Computed values

Sc3Ni2Zn (P4/mmm), -1.2% biaxial strain in the (100) plane
functional: GGA-PBEsol
volume: 15.9 Å3/atom